Calculations on Pca2_1 HfO2:Sn with 3.12% Sn on the cation sublattice and 1.56% uncompensated O vacancies on the O sublattice (stress-free, one quasi-random Hf31SnO63 cell) with r2SCAN+rVV10 yield a density of 10.419 g/cm^3 and an effective frequency of the polar lattice vibrations of 307 cm^-1.
With ωB97M-V//ωB97X-D3(BJ), we obtain for gaseous OsOCl (name: chlorooxoosmium) (remark: spin-contaminated) a ΔE for anion relaxation from the neutral equilibrium structure of -0.25 eV.
Calculations on the reaction MoOF5* + H2 → MoHOF4* + HF on amorphous HfO2 (OH density 6.7 nm⁻²) with MoF6 dissociatively chemisorbed as MoF5* and F* (the Mo atom having extracted one surface O in the relaxed product) (1.19 nm² cell) with rev-vdW-DF2//r2SCAN+rVV10 (remark: not checked against measurements; one patch of a glass that a learned potential made; the precursor's own reaction is doubtful) yield a final-state energy with products adsorbed, relative to reactants at infinite separation of 0.89 eV, a reaction energy including product desorption, relative to the separated reactants of 1.47 eV, a ΔE_rxn (separated reactants → separated products, surface annealed) of 1.31 eV and an energy required to desorb the gaseous product of 0.59 eV.
With HSE06 on r2SCAN geometries, we obtain for an O atom (neighbours Ga at 1.83 Å (which has 4 O), Zn at 1.92 Å (3 O), Zn at 1.97 Å (3 O); 3.11 Å from the defect) at an O vacancy (charge +1; the missing O was bonded to 3 In and 1 Zn; nearest metals Zn at 1.9 Å, In at 2.0 Å, In at 2.4 Å, In at 2.7 Å and Zn at 3.5 Å) in amorphous In-Ga-Zn oxide (In:Ga:Zn = 2:1:1) (remark: not checked against measurements; a learned potential made the glass; this form is never the stable one in HSE06) an isotropic hyperfine interaction constant of the ¹⁷O nucleus of -38.8 MHz, an oxygen-17 principal hyperfine parameter A of smallest magnitude of -29.6 MHz, an oxygen-17 principal hyperfine parameter A of intermediate magnitude of -29.8 MHz and a largest-magnitude principal value of the ¹⁷O hyperfine tensor of -56.9 MHz.